DFT results

## Zr3TiO8 (C222), -2.25% biaxial strain in the (100) plane, other dimensions held
PBE+U results
remark: doubtful: it includes the strain energy of another functional's geometry
ΔE vs. the undeformed cell: 41.33 meV per atom

## Ti₂SrPbO₆ (P4mm, No. 99), -1.5% uniaxial strain parallel to [110]
rVV10 results
ΔE vs. the undeformed cell: 2.147 meV per atom
uniaxial stress (tension positive): -3.564 GPa

## tetragonal hafnium dioxide, biaxial ε∥ = +3%, (001) plane
rev-vdW-DF2 results
ΔE vs. the undeformed cell: 35.62 meV per atom
mean biaxial stress (tension positive): 16.69 GPa

## NiCo₂Ti (P4/mmm, No. 123), biaxial ε∥ = -0.8%, (100) plane
EAM (force field) results
ΔE vs. the undeformed cell: 0.677 meV per atom
mean biaxial stress (tension positive): -1.122 GPa